Calculated properties

- a free-standing (101) film of 6 cation layers cut from tetragonal (P42/nmc) ZrO2, indexed on a 3.6 × 3.6 × 5.2 Å cell, with 2 H2O taken up on each face, doped with 2 N for O and 1 O vacancy per 45 Å² cell, dopants in the outermost cation layer: r2SCAN on r2SCAN+rVV10 geometries (remark: not checked against measurements) solution energy (taking up NH3 and giving off H2O) 1.266 eV per N
- free-standing (001) slab of monoclinic (P21/c) HfO2 with 6 cation layers, 2×1 cell, bare, doped with 1 N for O and 1 F for O per 53 Å² cell, dopants in the middle layers: r2SCAN on r2SCAN+rVV10 geometries (remark: not checked against measurements) solution energy (taking up HF and NH3 and giving off H2O) 1.972 eV per N, magnitude of the change on doping in the vacuum-level step 0.46 eV